According to r2SCAN, Fe2Co2Ni5 (C2/m) has a formation energy per atom of -0.05 eV/atom. At the r2SCAN level, AgPd2S4 (Fd-3m) shows a real part of the dielectric function at 633 nm of 8.5 and an ε<sub>2</sub> at 633 nm of 17.